Simulation summary

Ag segregated at the Σ5 (210)[001] symmetric tilt grain boundary in bcc Mo, 1 solute atom per 0.89 nm²
functional: DFT (PBEsol)
remark: the same calculation in r2SCAN missed its lab check
min E_seg vs. substitutional solute in bulk Mo (E_seg < 0: segregation favored): -1.08 eV

amorphous In-Ga-Zn oxide (In:Ga:Zn = 2:1:1), H atom (neighbours Ga at 1.61 Å (which has 3 O), Zn at 1.85 Å (3 O); nearest O at 2.78 and 2.86 Å) at an O vacancy holding one H (charge +1; as H on metal; the missing O was bonded to 1 Ga and 2 Zn; nearest metals Ga at 1.9 Å, Zn at 2.0 Å, Zn at 2.8 Å, Zn at 3.0 Å and Zn at 3.3 Å)
functional: r2SCAN meta-GGA
remark: such values missed their lab check, which had only other elements; a learned potential made the glass
²H C_Q: 0.073 MHz
EFG asymmetry parameter η: 0.23

single Zr adatom on a free-standing h-BN monolayer containing a single N vacancy
functional: HSE06+rVV10 on r2SCAN+rVV10 geometries
remark: the same calculation in r2SCAN+rVV10 missed its lab check
energy at the top of the pass-through barrier, relative to the atom far from the sheet: -0.78 eV
relative energy of the pass-through transition state (zero: adatom on pristine sheet): 0.33 eV

hydroxylated m-HfO2(-111) with 2.3 terminal and 2.3 bridging OH/nm², etch step HCl(g) → Cl (on 1 Hf) + H (on 1 O) (HCl splitting its H-Cl bond, starting over Hf and O), simulation cell with a 1.31 nm² cross-section parallel to the surface
functional: rev-vdW-DF2//r2SCAN+rVV10
remark: not checked against measurements
adsorption energy of the unreacted molecule (negative = exothermic): -0.51 eV
ΔE_rxn (separated reactants → product): -1.46 eV

H-precovered Si(001)-(2×1), reaction site excepted, with one Ga atom in the subsurface directly under the site, reaction Ge2H6(g) → GeH3* + GeH3* (dissociative adsorption) at the two atoms of one dimer (bare Si and bare Si), cell cross-section 2.36 nm² parallel to the surface
functional: r2SCAN+rVV10
distance between Ge and Si at the transition state, the shorter of two bonds the reaction forms: 2.64 Å
distance between Ge and Si at the transition state, the longer of two bonds the reaction forms: 3.01 Å
d(Ge–Ge) at the TS (bond cleaved): 2.56 Å
lower bound on the TS imaginary frequency: 183 cm^-1

one Ta atom on free-standing monolayer 1T-TiS2 with one S vacancy in the upper face, where it lands from above, in a periodic sheet of 47 atoms
functional: r2SCAN+rVV10
work function of the atom-bearing side: 4.91 eV

a parallel bilayer of PtSe2 on ZrS2 in AbC AbC stacking, sites lettered from the bottom, anions in capitals, strained to a common lattice
functional: rev-vdW-DF2
remark: not checked against measurements
potential step (top vacuum minus bottom vacuum): 28.2 mV
in-plane rigid-layer mode frequency: 20.6 cm^-1
wavenumber of the rigid-layer breathing mode: 33.9 cm^-1

the gas-phase ligand exchange MoO2Br2 + SiH2Cl2 → MoO2BrCl + SiH2BrCl
functional: PBE0-D3(BJ)//ωB97X-D3(BJ)
remark: not checked against measurements
enthalpy of reaction at 298 K: 9.3 kJ mol⁻¹

the gas-phase dissociative electron attachment e⁻ + RuEt(CO) → Ru(CO)⁻ + C2H5
functional: B2GP-PLYP-D3(BJ)//ωB97X-D3(BJ)
remark: not checked against measurements; spin-contaminated
thermochemical threshold at 0 K: 1.44 eV

ruthenium metal (P6_3/mmc), solute Al on the (0001) surface, stepped (01-19), unreconstructed, step type: A (close-packed, square microfacet), step sequence: alternating A/B, avg. terrace width: 10.5 Å, Al line density: 1 per 8.1 Å of step, reference state: Al occupying a top-layer Ru lattice site at the terrace center
functional: r2SCAN+rVV10 on rescaled PBEsol geometries
remark: not checked against measurements
E_site (solute replacing Ru at the step edge): -0.12 eV
site energy for substitution of a top-layer Ru atom at the foot of the step: 0.42 eV
E_site (solute adatom attached to the step, μ_Ru = E_bulk per atom): 0.05 eV
energy of the terrace adatom site, with the extra Ru atom at its bulk chemical potential: 1.26 eV

Si(100)-(2×1), with one OH and one H on each dimer, and every OH on the same side of the row, C atom (in C7H6O; bonded to H, O and C, and to Si of the surface) of reacted benzaldehyde (inserted into a surface Si-Si bond), coverage 0.85 per nm²
functional: HSE06 ΔSCF on r2SCAN+rVV10 geometries
remark: not checked against measurements; other products may be lower
core-level C 1s binding-energy shift (relative to C bonded to H, O and C in gaseous benzaldehyde): -2.99 eV

amorphous InGaZnO4, O atom (neighbours Ga at 1.93 Å (which has 4 O), Zn at 1.98 Å (5 O), Zn at 2.14 Å (4 O), In at 2.15 Å (6 O)), defect-free, quenched sample 3, 1 eV broadening, energy scale calibrated to ZnO's measured peak
functional: LAK with a full core hole on r2SCAN geometries
remark: such values missed their lab check; a learned potential made the glass
O K-edge XANES onset energy at σ = 0.25 Mb: 532.40 eV
intensity-weighted mean energy of the O K-edge absorption (528–548 eV): 538.31 eV
O K-edge XAS peak position (1st of 3 peaks): 534.4 eV
absorption peak position E_peak at the O K edge (peak 2 of 3): 539.3 eV
O K-edge XANES peak position (peak 3 of 3): 545.1 eV

N_O defect in a-In-Ga-Zn-O with a cation ratio of In:Ga:Zn = 2:3:1, defect charge 0, one N–Ga bond (1.90 Å) and two N–In bonds (2.18, 2.23 Å)
functional: r2SCAN meta-GGA
remark: a learned potential made the glass
q_Bader of that N: -1.16 e

L12 NbZn3 (Pm-3m)
functional: PBEsol + Boltzmann transport with electron-phonon scattering
remark: the same calculation in r2SCAN missed its lab check on Hall coefficients for a constant mean free path; may not be converged
ordinary low-field Hall coefficient R_H at 295 K (negative for electrons): -0.019 ×10⁻¹⁰ m³/C

gas-phase ion-pair formation e⁻ + SnCl4(PMe3) → SnCl4⁻ + PMe3⁺ + e⁻
functional: ωB97M-V//ωB97X-D3(BJ)
remark: not checked against measurements
thermochemical threshold at 0 K: 6.22 eV

bare Ge(100), with buckled dimers (p(2×2)), C atom (in CO; bonded to O, and to Ge of the surface) of reacted Mo(CO)6 (split into C5MoO5 (on Ge) and CO (on Ge)), coverage 0.78 per nm²
functional: r2SCAN on r2SCAN+rVV10 geometries
remark: other products may be lower
C Bader charge (ground state): 0.91 e

an O vacancy with added 2 H near the interface of amorphous Al2O3 on amorphous InGaZnO4, 0.2 Å into the amorphous InGaZnO4 from interface 1
functional: HISS
remark: one site in one model; shallow levels aren't counted; the passivant doesn't stay bonded at the defect; its depth differs with its charge
energetically favored charge state with the Fermi level at the top of the valence band of amorphous InGaZnO4: 4 e
stable charge state with the Fermi level at the conduction band minimum of a-InGaZnO4: 2 e

wurtzite gallium(III) nitride (P6_3mc), H-Ge pair (H_i–Ge_Ga), q = 0
functional: r2SCAN meta-GGA
mean Bader charge on 2 Ga atoms at 3.4 Å from the defect centre: 1.62 e
Bader partial charge q on one gallium atom lying 3.5 Å from the defect center: 1.61 e
Bader partial charge q on one gallium atom lying 4.0 Å from the defect center: 1.61 e

gas-phase DEA channel SnH(SiH3) + e⁻ → SnH + SiH3⁻
functional: PBE0-D3(BJ)//ωB97X-D3(BJ)
remark: not checked against measurements
thermochemical threshold at 0 K: 0.85 eV

antipolar Pbca-ZrO2 with 3.12% of the host cations replaced by lanthanum and 3.12% by niobium, no applied stress, one SQS realization with cell contents Zr30LaNbO64
functional: r2SCAN+rVV10
average Bader charge of La: 2.15 e
average Bader charge of Zr: 2.69 e
average Bader charge of Nb: 2.88 e
average Bader charge of O: -1.34 e

the bcc Mo(110) / about 10 Å of melt-quenched W2N / bcc Mo(110) junction, the lowest in energy of 3 small samples, listed from the bottom up, close-packed rows parallel
functional: r2SCAN meta-GGA
remark: this method missed its lab check; a learned potential made the glass; the film has reacted with the leads
rigid W_sep at the weakest rigid cut: 5.06 J/m²
relaxed W_sep at the weakest rigid cut: 3.84 J/m²
rigid work of adhesion of the bottom Mo/W2N interface: 5.16 J/m²
rigid-cut work of separation, W2N/upper Mo: 5.69 J/m²

m-phase ZrO2(001) on an amorphous SiO2 layer, O atom (bonded to 4 Zr at 2.15 to 2.36 Å; 5.4 Å into the monoclinic ZrO2 from the interface) in a stack
functional: PBEsol ΔSCF on HSE06 geometries
remark: atoms' shifts narrowly missed their lab check; one small model of the interface
ΔE_B(O 1s) relative to the average inside monoclinic ZrO2: 0.24 eV
initial-state part of the O 1s shift (relative to the mean line inside the monoclinic ZrO2): 0.27 eV
final-state (screening) part of the O 1s shift (relative to the mean line inside the monoclinic ZrO2): -0.03 eV

Se-site O in free-standing 1T-SnSe2 single layer
functional: HSE06 hybrid DFT
preferred charge state when the Fermi level lies at the middle of the band gap: 0.00 e
sole stable charge state: 0.00 e

gas-phase dissociation SnMe3(NMe2)⁻ → SnMe2(NMe2) + CH3⁻
functional: ωB97M-V//ωB97X-D3(BJ)
remark: not checked against measurements; the ion is at best metastable
reaction energy for dissociation at 0 K: 2.29 eV

gaseous Mo(NMe2)3, name: tris(dimethylamido)molybdenum
functional: ωB97M-V//ωB97X-D3(BJ)
molybdenum 4d content of the orbital vacated by vertical electron removal: 64 %
molybdenum 5s content of the orbital vacated by vertical electron removal: 22 %
nitrogen 2p content of the orbital vacated by vertical electron removal: 8 %
root-mean-square radius of the orbital emptied on vertical ionisation: 1.6 Å

AlN(0001) (initially 0.75 ML NH2 + 0.25 ML NH3 filling the Al top sites) with 6.0 Cl atoms per nm² in place of NH2, simulation cell with a 1.00 nm² cross-section parallel to the surface
functional: HSE06//r2SCAN+rVV10
remark: a rebuilt layer, which a real surface needn't reach; the polar slab has an unscreened field
E_VBM − E_vac for the upper half of the slab: -7.53 eV

titanium (P6_3/mmc), interstitial C at the I2 stacking fault on (0001)
functional: r2SCAN meta-GGA
remark: not checked against measurements; may be too low, as whole planes slid
ΔE_seg, most favourable site in the fault, negative values favouring segregation: -0.194 eV

aqueous species Fe(C4H5NO4)(H2O)3⁺, octahedral, sextet, ligand bound by 1 amine N and 2 carboxyl O; ligand, in any protonation state: iminodiacetate
functional: ωB97M-V/SMD//B3LYP-D4 with no outer waters
E(HOMO): -10.163 eV
orbital energy of the possibly diffuse LUMO: -1.598 eV
continuum-model energy of solvation: -482.5 kJ mol⁻¹
total dipole moment (COM origin): 23.76 D

dissociative ionization of gas-phase CrCl4 by electron impact to give CrCl3⁺ + Cl + 2e⁻
functional: ωB97M-V//ωB97X-D3(BJ)
remark: not checked against measurements
thermochemical threshold at 0 K: 12.72 eV

isolated Ru adatom on Ru-doped Co(0001) (25% substitution in the first layer)
functional: transition-state theory on r2SCAN+rVV10 with RPBE's prefactor
remark: not checked against measurements; the added element's arrangement is assumed
jump rate per path along the easiest diffusion direction at 25 °C: 1600 s⁻¹
jump rate per path along the easiest diffusion direction at 100 °C: 110000 s⁻¹
jump rate per path along the easiest diffusion direction at 250 °C: 1.3e+07 s⁻¹
jump rate per path along the easiest diffusion direction at 400 °C: 1.9e+08 s⁻¹

P-doped SnO2 (P42/mnm, 6.25% of Sn sites substituted, 1.7×10²¹ cm⁻³), neutral dopants on a regular lattice, r2SCAN cell of the dopant-free crystal, SOC off
functional: r2SCAN meta-GGA
remark: the same calculation in HSE06 missed its lab check; the Fermi level is uncertain
E_F relative to the VB edge: 2.927 eV
blue shift of the absorption edge: 1.378 eV

copper (Fm-3m), Bi on Cu's site at the 1/2⟨110⟩ edge dislocation, slip vector 1/2⟨110⟩ on (111), line sense along ⟨112⟩, one defect per 8.7 Å of dislocation length
functional: DFT (PBEsol)
remark: the same calculation in r2SCAN missed its lab check
binding energy to the dislocation (positive = attractive): 0.75 eV